Simulation summary

## HfI₄ adsorbed on amorphous SiO₂ with 2.1 OSiMe3 and 2.1 OH per nm², coverage 0.69 per nm², intact
HSE06-D3//r²SCAN+rVV10 results
remark: not checked against measurements; distant slab atoms move, so it may depend on the cell's size; one small patch, and a learned potential made the glass; the surface is metastable, as it has a lower form
energy of adsorption, negative when adsorption is favorable: -1.73 eV